When wurtzite AlN with Zn on 16.7% of the cation sites and Hf on 16.7% of the cation sites ((0001) film at -2% biaxial strain, one quasi-random Al32Zn8Hf8N48 cell) is calculated with DFT (PBEsol) (remark: not checked against measurements), the c-axis longitudinal speed of sound under open-circuit conditions is 7.62 km s⁻¹. When the elementary step CH3OH* → CH2OH* + H* on Cl-covered Rh(111) with 6.0 preadsorbed Cl atoms per nm² (1.01 nm² of surface per periodic cell) is calculated with harmonic transition-state theory on rev-vdW-DF2 (remark: this method missed its lab check on clean surfaces' barriers; any barrier to entering the layer is left out), the log10 of the unblocked reaction probability per gas-surface encounter at 300 °C (no blocking by the layer) is -4.1. We ran PBEsol + Landauer transport on interstitial O at the asymmetric 86° grain boundary (8 -9 1 5)/(4 -3 -1 -15) in hcp Ru (site ranked 2 of 143 from the most stable by a learned potential, 0.97 solute atoms per nm²) (remark: the same calculation in r2SCAN missed its lab check on pure metals' clean boundaries) and found that its impurity-induced excess boundary resistance (resistance × area) is 0.032 fΩ m², its areal resistance is 0.848 fΩ m², its 1 − T̄ for electrons incident from the (8 -9 1 5) grain (T̄ = mean transmission probability) is 55.2 %, its 1 − T̄ for electrons incident from the (4 -3 -1 -15) grain (T̄ = mean transmission probability) is 60.9 % and its areal Landauer conductance is 0.6847 ×10¹⁵ S/m². When TiO2:Al,Ta (rutile, 1 Al_Ti + 1 Ta_Ti in 8 f.u.) (most energetically favorable configuration examined, (110) film with -2% biaxial misfit strain, symmetry Cm, ideal rutile parent-cell axes a ≤ b) is calculated with r2SCAN+rVV10 (remark: not checked against measurements; for one orientation of the dopants), the unit cell parameter a is 4.562 Å, the unit-cell dimension b is 4.562 Å, the c lattice parameter is 2.898 Å, the cell volume per formula unit is 30.14 Å^3 and the maximum deviation of the cell angles from 90° is 1.5 degrees. When the gas-phase ion-pair formation e⁻ + ZrCl(NMe2) → ZrCl⁺ + NMe2⁻ + e⁻ is calculated with CCSD(T)//ωB97X-D3(BJ) (remark: not checked against measurements; a ground state's spin is unsure), the reaction threshold energy from thermochemistry at 0 K is 10.19 eV. We ran transition-state theory on optB88-vdW//r2SCAN+rVV10 on WCl5 adsorbed on a full inhibitor layer of acetic acid (bound by AcOH → C2H3O2* + ½ H2; 7.4 per nm²) on clean (110) surface of tungsten (cell footprint 1.48 nm²) (remark: not checked against measurements; the adsorbed precursor is ionized, so this holds only at about one per cell; with estimated vibrations) and found that its Arrhenius activation energy of molecular desorption at 400 °C is 1.17 eV, its log10 of the rate constant for non-dissociative desorption in s⁻¹ at 250 °C is 5.7, its log10 of the rate constant for non-dissociative desorption in s⁻¹ at 400 °C is 8.2 and its log10 of the rate constant for non-dissociative desorption in s⁻¹ at 550 °C is 9.8. When the reaction Al(N(CH3)2)2(Cp)* → Al(N(CH3)2)(Cp)* + N(CH3)2* on Al-terminated γ-TiAl(110) is calculated with harmonic transition-state theory on rev-vdW-DF2 (remark: this method missed its lab check on barriers), the 200 °C forward rate constant, log10(k/s⁻¹) is 9.4, the 300 °C forward rate constant, log10(k/s⁻¹) is 10.1, the 400 °C forward rate constant, log10(k/s⁻¹) is 10.6, the log10 of the reverse reaction rate per site in s⁻¹ at unit coverages and 300 °C is 5.8 and the reactive sticking coefficient at 300 °C (log10) is 0.0. When a fully strained (unrelaxed in-plane) epitaxial Au layer on Fe(100) is calculated with DFT (PBEsol) (remark: the same calculation in r2SCAN+rVV10 missed its lab check on wetting), the energy per atom to add ML 1, referenced to strain-free bulk metal (negative if wetting) is -0.71 eV, the energy change per atom on transferring metal from its unstrained bulk to monolayer 2 is 0.01 eV, the energy change per atom on transferring metal from its unstrained bulk to monolayer 3 is 0.04 eV, the areal energy cost of depositing the first monolayer from the bulk metal (negative if favorable) is -1.46 J/m², the binding energy per atom of the first monolayer relative to free atoms (positive = bound) is 4.44 eV and the energy per atom to bury the first monolayer beneath the top substrate layer is 1.23 eV. When randomly placed Cl atoms on N sites in HfN (Fm-3m) (2.9 per 100 lattice sites, or 6% of the N sites) is calculated with DFT (PBEsol), the Fermi-level DOS per atom is 0.32 states/(eV atom). We ran HSE06-D3(BJ)//r2SCAN+rVV10 on the reaction [C3H6Cl2Si]H* + RuO4 → [C3H6Cl2Si]ORuO2(OH)* at a full inhibitor layer of trichloro(propyl)silane (bound by Si(nPr)Cl3 + H* → SiC3H7Cl2* + HCl; 2.6 per nm²) on a-Si3N4 slab terminated by NH2 (4.3 nm⁻²) and NH (4.3 nm⁻²) (cell footprint 1.16 nm²) (remark: not checked against measurements; its edge-sharing tetrahedra may be unusually reactive; its electronic state is in doubt; one patch of a glass that a learned potential made; the slab has a lower form) and found that its ΔETS (vs. separated reactants) is 0.65 eV and its energy barrier with respect to the adsorbed state is 1.05 eV. When the (213) surface of NbAl3 (I4/mmm) (outer planes as cut: Al/Al/Al/Nb at depths of 0.0/0.4/0.7/1.1 Å, axes: 3.8 × 3.8 × 8.6 Å) is calculated with rev-vdW-DF2 (remark: not checked against measurements), the surface energy per unit area (at mid-range chemical potentials) is 2.00 J/m², the surface energy per unit area (Al-poor limit) is 2.14 J/m² and the surface energy per unit area (Al-rich limit) is 1.86 J/m². We ran RPBE on r2SCAN+rVV10 geometries on a polar Pca2_1 ZrO2(001) slab between two CoAl(110) electrodes held at the same potential (8 cation layers thick, CsCl-type CoAl strained to match the film, abrupt interfaces, single domain, polarization referenced to cubic fluorite) (remark: not checked against measurements; the electrode is strained by up to 6.5%; sensitive to spin) and found that its through-thickness electric field in the film (positive along P, negative against it) is 4.1 MV/cm. When aqueous [WOCl2(OH)(H2O)2] (distorted octahedral, doublet) is calculated with ωB97M-V/SMD//B3LYP-D4 with no outer waters, the IAO-derived charge on the tungsten atom is 1.70 e, the mean partial charge per chlorine ligand in the intrinsic atomic orbital basis is -0.51 e, the IAO charge q(O) of the oxo group is -0.60 e, the net charge of the coordinated OH group in the intrinsic atomic orbital basis is -0.45 e, the mean IAO partial charge on the H₂O ligands is 0.18 e and the most positive H atomic charge (IAO) is 0.453 e. When the aqueous Ge–Si cleavage reaction between OH⁻ and Ge(OSiH3)2(SiH3)-SiH3 (a molecular model of SiGe with a native oxide overlayer) (with 3 extra explicit water molecules and 1 M etchant, via an associative route) is calculated with LC-ωPBE-D3(BJ)/SMD//B3LYP-D4 (remark: this method missed its lab check; no saddle was found, so a constrained structure stands in for it), the ΔG_TS2 relative to the free reactants (Ge-Si breaking, T = 25 °C) is 85.3 kJ/mol. We ran r2SCAN+rVV10//rev-vdW-DF2 on cyclo[CH(CH2CH3)CH2CH2CH2CH2CH2] adsorbed on Mo(110) (remark: the same calculation in rev-vdW-DF2 missed its lab check on binding energies) and found that its free energy of adsorption with harmonic vibrational contributions at 200 °C and 10 Pa is 0.21 eV, its free energy of adsorption with harmonic vibrational contributions at 300 °C and 10 Pa is 0.47 eV and its free energy of adsorption with harmonic vibrational contributions at 400 °C and 10 Pa is 0.71 eV. We ran ωB97M-V//ωB97X-D3(BJ) on the gas-phase dissociative electron attachment e⁻ + isoprene → CH3C(CH2)CCH2⁻ + H (parent molecule: 2-methyl-1,3-butadiene) (remark: not checked against measurements) and found that its reaction threshold energy from thermochemistry at 0 K is 3.46 eV.